DFT results

formula	space group	case	functional	remark	result
Na4ZnSb2	R-3m	-	PET-OMAD-S (machine-learned potential)	without LO-TO splitting	highest Γ-point phonon frequency 288 cm⁻¹
ordered Sn0.5Ge0.5O2	I-4m2	under an applied pressure of 10 GPa	HSE06	-	calculated E_g^dir 4.391 eV
SbTlF6	R-3	-	PBEsol	-	single-crystal elastic constant C33 5.40 GPa; single-crystal elastic constant C44 3.42 GPa; polycrystalline Poisson's ratio ν (Hill average) 0.062; isotropic aggregate V_P 1.033 km/s; aggregate shear-wave velocity V_S 0.706 km/s; elastic-constant Debye temperature T_D 79.78 K
Ag2HgSnS2Se2	Fmm2	-	r2SCAN	-	mean atomic volume 26.4 Å^3/atom